At the DFT (r2SCAN) level, Nb3Al2C (P4132) shows a volume-specific absorption cross-section σ_abs/V of a small sphere in H₂O (400–700 nm) of 12 μm²/μm³ and a volume-specific absorption cross-section σ_abs/V of a small sphere in H₂O (700–1350 nm) of 3.8 μm²/μm³. According to DFT (r2SCAN), Ca6IrAu (P-31c, #163) has a volume-specific absorption cross-section σ_abs/V of a small sphere in H₂O (400–700 nm) of 48 μm²/μm³ and a volume-specific absorption cross-section σ_abs/V of a small sphere in H₂O (700–1350 nm) of 6.9 μm²/μm³. According to DFT (r2SCAN), Ba2Ag7Zn (P-4m2, #115) has a volume-specific absorption cross-section σ_abs/V of a small sphere in H₂O (400–700 nm) of 31 μm²/μm³ and a volume-specific absorption cross-section σ_abs/V of a small sphere in H₂O (700–1350 nm) of 5.4 μm²/μm³. At the DFT (r2SCAN) level, MgCu3Al9 (C2/m, #12) shows a volume-specific absorption cross-section σ_abs/V of a small sphere in H₂O (400–700 nm) of 5.5 μm²/μm³ and a volume-specific absorption cross-section σ_abs/V of a small sphere in H₂O (700–1350 nm) of 1.7 μm²/μm³. At the DFT (r2SCAN) level, Ba2Mg3In (R-3m, #166) shows a volume-specific absorption cross-section σ_abs/V of a small sphere in H₂O (400–700 nm) of 26 μm²/μm³ and a volume-specific absorption cross-section σ_abs/V of a small sphere in H₂O (700–1350 nm) of 6.2 μm²/μm³. At the DFT (r2SCAN) level, La2CuZn3Ga4 (P-4m2) shows a volume-specific absorption cross-section σ_abs/V of a small sphere in H₂O (400–700 nm) of 15 μm²/μm³ and a volume-specific absorption cross-section σ_abs/V of a small sphere in H₂O (700–1350 nm) of 5.9 μm²/μm³. According to DFT (r2SCAN), Sc2MoGa5 (I4mm) has a volume-specific absorption cross-section σ_abs/V of a small sphere in H₂O (400–700 nm) of 10 μm²/μm³ and a volume-specific absorption cross-section σ_abs/V of a small sphere in H₂O (700–1350 nm) of 3.9 μm²/μm³. At the DFT (r2SCAN) level, La2Ir (Pnma, #62) shows a volume-specific absorption cross-section σ_abs/V of a small sphere in H₂O (400–700 nm) of 19 μm²/μm³ and a volume-specific absorption cross-section σ_abs/V of a small sphere in H₂O (700–1350 nm) of 5.9 μm²/μm³. At the DFT (r2SCAN) level, Ni6AlGe (P4/mmm) shows a volume-specific absorption cross-section σ_abs/V of a small sphere in H₂O (400–700 nm) of 17 μm²/μm³ and a volume-specific absorption cross-section σ_abs/V of a small sphere in H₂O (700–1350 nm) of 2.6 μm²/μm³. At the DFT (r2SCAN) level, NiTeSe2 (R-3m, #166) shows a volume-specific absorption cross-section σ_abs/V of a small sphere in H₂O (400–700 nm) of 26 μm²/μm³ and a volume-specific absorption cross-section σ_abs/V of a small sphere in H₂O (700–1350 nm) of 5.0 μm²/μm³. At the DFT (r2SCAN) level, La3CeNd2N6 (C2/m, #12) shows a volume-specific absorption cross-section σ_abs/V of a small sphere in H₂O (400–700 nm) of 11 μm²/μm³ and a volume-specific absorption cross-section σ_abs/V of a small sphere in H₂O (700–1350 nm) of 10 μm²/μm³. According to DFT (r2SCAN), Zr2Ni2Zn3 (C2/m) has a volume-specific absorption cross-section σ_abs/V of a small sphere in H₂O (400–700 nm) of 17 μm²/μm³ and a volume-specific absorption cross-section σ_abs/V of a small sphere in H₂O (700–1350 nm) of 4.3 μm²/μm³. According to DFT (r2SCAN), LiSrPdP2 (I-4m2, #119) has a volume-specific absorption cross-section σ_abs/V of a small sphere in H₂O (400–700 nm) of 14 μm²/μm³ and a volume-specific absorption cross-section σ_abs/V of a small sphere in H₂O (700–1350 nm) of 15 μm²/μm³. At the DFT (r2SCAN) level, Lu2In (P63/mmc) shows a volume-specific absorption cross-section σ_abs/V of a small sphere in H₂O (400–700 nm) of 21 μm²/μm³ and a volume-specific absorption cross-section σ_abs/V of a small sphere in H₂O (700–1350 nm) of 4.1 μm²/μm³. According to DFT (r2SCAN), Ni13Ga9 (C2/m, #12) has a volume-specific absorption cross-section σ_abs/V of a small sphere in H₂O (400–700 nm) of 24 μm²/μm³ and a volume-specific absorption cross-section σ_abs/V of a small sphere in H₂O (700–1350 nm) of 4.7 μm²/μm³. According to DFT (r2SCAN), tetragonal BaNi2P4 has a volume-specific absorption cross-section σ_abs/V of a small sphere in H₂O (400–700 nm) of 16 μm²/μm³ and a volume-specific absorption cross-section σ_abs/V of a small sphere in H₂O (700–1350 nm) of 8.6 μm²/μm³.